First-principles data

Crystal & Symmetry & System & Theory & Calculated band gap E$_g$ [eV] & measured \\
\hline
NdHg & Pm-3m & - & hybrid DFT (HSE06) & 0.00 & - \\
AsCu$_3$KPRb$_2$ & R3m, No. 160 & - & TPSSh & 1.97 & - \\
AsSeU & P4/nmm, No. 129 & - & DFT (r2SCAN) & 0.00 & band gap 0 eV (PbFCl type, metallic, no gap) \\
B2 RhAl & Pm-3m & - & DFT-PBEsol & 0.00 & - \\
BaAg2ZnSi & Imm2 & - & DFT-PBEsol & 0.00 & - \\
AlRe$_2$V$_2$W & Pm, No. 6 & 2/2 SL & r2SCAN+SOC & 0.00 & - \\
Cs2BiSbTe4 & Pm & 2 + 2 superlattice & MS2 & 0.82 & - \\
Po3Bi2 & - & sheet & HSEsol & 0.77 & - \\